Computed values

Q: What does r2SCAN give for Bi<sub>2</sub>OF<sub>4</sub> in C2/c, No. 15?
A: The Wulff shape elongation is 1.329, the flatness of the equilibrium crystal habit is 1.17, the percentage area of the main crystallographic form in the equilibrium habit is 31 %, the mean specific surface energy of the Wulff polyhedron is 0.36 J/m^2, the formation energy of a 5-nanometer particle is -2.298 eV atom⁻¹ and the sphericity of the Wulff shape is 0.89.

Task: estimate the r2SCAN result for Sc<sub>4</sub>GeSe<sub>3</sub> in I4/mmm, No. 139.
Answer: Wulff shape elongation 1.05, flatness of the equilibrium crystal habit 1, mean specific surface energy of the Wulff polyhedron 0.63 J/m^2, formation energy of a 5-nanometer particle -1.545 eV atom⁻¹ and sphericity of the Wulff shape 0.81